r²SCAN+rVV10 run on clean GaP(110) slab, reaction As(CH3)3(g) → As(CH3)2* + CH3* (dissociative adsorption; As(CH3)2 goes to the P atom and CH3 to the Ga atom) at two bonded surface atoms (bare Ga and bare P), 1.25 nm² surface cell (remark: charges from the smooth valence density) finished: Bader partial charge q of the P reaction center in the transition state = -0.82 e, Bader partial charge q of the Ga reaction center in the transition state = 0.96 e, Bader partial charge q of the As reaction center in the transition state = 0.90 e, Bader partial charge q of the C reaction center in the transition state = -0.41 e